compound, symmetry, system, functional, remark, result
In8Se5S3, Cm, -, HSE06+D3, -, energy of mixing from InS and InSe in the R-3m structure 2.989 meV/atom
Mg2Rh3In (110), P4/mmm, 6.6 Å film, PBEsol, -, work function 4.4 eV
LaHBr2, P6_3/mmc, "two-dimensional (2D) nanosheet, 2 layers", HSE06+D3, -, electron affinity 2.7 eV
BaSr4O5, C2/m, "(010) surface, 7.3 Å film", LDA, doubtful: it includes the strain energy of another functional's geometry, surface energy 1.1 J/m²
SnSi2Ge3, P2_1, "neutral Sn antisite on the Ge site (next to 1 Si and 3 Sn), 24-atom cell, from the pure elements", HSE06, doubtful: it includes the strain energy of another functional's geometry, formation energy 0.6 eV
NbN, P-62m, "neutral N interstitial, 36-atom cell", mBEEF, -, density of states within about 0.4 eV of the Fermi level 0.104 states/eV per atom
TlGeI3, Pnma, -, PET-OMat-S (machine-learned potential), -, volume 39 Å³ per atom
MgIrZn (110), I4mm, 17.8 Å film, HSE06, doubtful: it includes the strain energy of another functional's geometry, surface energy 1.7 J/m²